- AgMoO2(AsO4) (P212121): r2SCAN + spin-orbit coupling valence spin splitting 23 meV, valence spin splitting coefficient α 0.12 eV Å, conduction spin splitting 0.00 meV
- C20H28NiS6 (P-1): HSE06 calculated least direct gap 0.83 eV, calculated band gap with spin-orbit coupling 0.83 eV
- Li4Ni3Co3Sn2O16 (Cm): r2SCAN+U nearest neighbours (Li–O) 1.77 Å, nearest neighbours (Co–O) 1.87 Å, nearest neighbours (Ni–O) 1.87 Å, nearest neighbours (Sn–O) 2.02 Å
- CsYCoSe3 (Cmcm): r2SCAN+rVV10 nearest neighbours (Co–Se) 2.41 Å, nearest neighbours (Y–Se) 2.84 Å, nearest neighbours (Cs–Se) 3.59 Å
- V5Ni7 (C2/m): r²SCAN calculated band gap 0.00 eV
- Ba2Zn2Sn3 (Cmcm): r²SCAN volume 29.4 Å³ per atom
- RbMgSbSe3 (P21/m): r2SCAN+rVV10 volume 31.7 Å³ per atom
- BiTiS3 (Pnma): HSE06 sizes of the largest moments within atomic spheres (Ti) 0.74 μB
- CaLaBiO (P4/nmm): r2SCAN+rVV10 interband ε2 (3 eV) 17, interband ε2 (5 eV) 6.2
- tetragonal lanthanum fluoride selenide: r2SCAN shifted to the HSE06 gap calculated onset above band gap 0.68 eV, onset of direct absorption at 10 per μm 3.59 eV, direct absorption at 589 nm 0.063 per μm, efficiency of an ideal solar cell 0.5 μm thick by direct absorption 9.9 %
- EuIBr (Pnma): r2SCAN+U mean spins with what they induce (Eu) 6.97 μB
- Fe3InGe2 (P6/mmm): r²SCAN formation energy 0.01 eV per atom
- K6AlBi3 (P21/m): r2SCAN+rVV10 formation energy -0.49 eV per atom
- C6H4N4O3Zn (P21/c): r2SCAN+rVV10 nearest neighbours (C–H) 1.08 Å, nearest neighbours (N–N) 1.14 Å, nearest neighbours (C–O) 1.25 Å, nearest neighbours (O–N) 1.32 Å, nearest neighbours (C–C) 1.37 Å, nearest neighbours (Zn–O) 1.99 Å
- CrCu3Au12 (P4/mmm): r²SCAN volume 16.4 Å³ per atom
- Ba4CaMg (P4/mmm): r²SCAN elastic constant (C11) 19.8 GPa, elastic constant (C12) 4.3 GPa, elastic constant (C13) 9.1 GPa, elastic constant (C33) 13.7 GPa, elastic constant (C44) 10.8 GPa, elastic constant (C66) 6.3 GPa
- C10H16O4S2 (P-1): r2SCAN+rVV10 electrons per atom (filled shells, C 2p) 2.7, band centre from the valence band top (filled shells, C 2p) -5.61 eV, electrons per atom (filled shells, H 1s) 0.7, band centre from the valence band top (filled shells, H 1s) -5.58 eV, electrons per atom (filled shells, O 2p) 4.4, band centre from the valence band top (filled shells, O 2p) -4.52 eV
- La2Fe2I (P63/mmc): r2SCAN+rVV10 resistivity times mean free path along worst axis 950 ×10⁻¹⁶ Ω m²
- Zr3GeTe3 (I4132): r2SCAN+rVV10 volume 25.6 Å³ per atom
- Na2Tl3OsO6 (C2/m): HSE06 sizes of the largest moments within atomic spheres (Os) 0.44 μB
- PdHfF6 (R-3): r2SCAN shifted to the HSE06 gap refractive index at long wavelengths 1.55, electronic permittivity 2.40, refractive index at 589 nm 1.56, birefringence at long wavelengths 0.015, birefringence at 589 nm 0.017, Abbe number 46
- C30H18N6O4S12 (P-1): r²SCAN r2SCAN gap without the coupling 0.40 eV
- BaPd3As (P4/nmm): r²SCAN resistivity times mean free path along worst axis 24.0 ×10⁻¹⁶ Ω m²
- LaBiO3 (C2/c): r²SCAN bulk modulus 50 GPa